## F2 adsorbed on bare anatase TiO2(101), coverage 0.86 per nm², intact
r2SCAN+rVV10 results
remark: not checked against measurements; at best metastable, as a reacted form is lower in r2SCAN+rVV10
electronic adsorption energy ΔE_ads, exothermic negative: -0.30 eV

## SiO2 on InGaZnO4 (both amorphous, model 2), In atom (bonded to 5 O at 2.12 to 2.19 Å and 1 F at 2.36 Å; bonded to the added F; 1.8 Å into the amorphous InGaZnO4 from the interface) at an O vacancy with added 2 F (charge 0; 1.5 Å into the amorphous InGaZnO4 from the interface) in a stack
HSE06 ΔSCF results
remark: atoms' shifts narrowly missed their lab check; one small model of the interface; includes a wider rearrangement of the stack
In 3d XPS peak shift toward higher binding energy from the average position inside the amorphous InGaZnO4 before the defect is introduced: 0.76 eV